Within r2SCAN, Mg2CdZn2S5 (I-4m2, #119) (+3% isotropic strain within the (001) plane) is found to have an energy relative to the unstrained cell of 7.735 meV/atom and a mean in-plane stress, positive in tension of 1.831 GPa. In3Ga5P2As6 (R3m) (+2.4% shear strain between [1-100] and [0001]) was studied in r2SCAN, where its energy relative to the unstrained cell equals 1.468 meV/atom and its shear stress equals 0.804 GPa. HfTi2SiC4 (P3m1, #156) (+1.6% isotropic strain within the (0001) plane) was studied in PBEsol, where its energy relative to the unstrained cell equals 4.501 meV/atom and its mean in-plane stress, positive in tension equals 3.444 GPa. zinc molybdate (P2/c, #13) (+3% strain along [001], no Poisson relaxation) was studied in PBEsol, where its energy relative to the unstrained cell equals 7.924 meV/atom and its uniaxial stress, positive in tension equals 7.598 GPa. Within BEEF-vdW, tetragonal copper cadmium germanium selenide (uniaxial strain ε = +1.6% along [100]) is found to have an energy relative to the unstrained cell of 0.678 meV/atom and a uniaxial stress, positive in tension of 0.590 GPa. chalcopyrite MgSiAs2 (I-42d) (+1.6% biaxial strain in the (100) plane) was studied in PBEsol, where its energy relative to the unstrained cell equals 3.114 meV/atom and its mean in-plane stress, positive in tension equals 1.335 GPa. Within PET-OMat-S (machine-learned potential), BaCu2O2 (I4_1/amd, #141) (+3% shear, axes [100] and [001]) is found to have an energy relative to the unstrained cell of 0.735 meV/atom and a shear stress of 0.504 GPa. Within optPBE-vdW, lead diselenide (I4/mcm, #140) (uniaxial strain ε = +1.5% along [100]) is found to have an energy relative to the unstrained cell of 0.459 meV/atom and a uniaxial stress, positive in tension of 0.319 GPa. Ga3Al2As3P2 (Cm, #8) (+2.25% shear, axes [001] and [010]) was studied in r2SCAN, where its energy relative to the unstrained cell equals 2.178 meV/atom and its shear stress equals 1.423 GPa. Sc2GaN3 (P-3m1, #164) (-1% isotropic strain within the (0001) plane) was studied in CHGNet 0.3.0 (machine-learned potential), where its energy relative to the unstrained cell equals 1.919 meV/atom and its mean in-plane stress, positive in tension equals -2.800 GPa. KTlCu4Nb2S8 (Pm, #6) (-1% isotropic strain within the (100) plane) was studied in MACE-MPA-0 (machine-learned potential), where its energy relative to the unstrained cell equals 0.700 meV/atom and its mean in-plane stress, positive in tension equals -0.463 GPa. Within MACE-MPA-0+D3(BJ) (machine-learned potential), ScZrTaO6 (P42nm) (-1.2% biaxial strain in the (001) plane) is found to have an energy relative to the unstrained cell of 3.862 meV/atom and a mean in-plane stress, positive in tension of -4.218 GPa.